PBE gives Sc2BN3 (P63mc, hexagonal) a hole conductivity effective mass (directional harmonic mean) of 2.895 mₑ.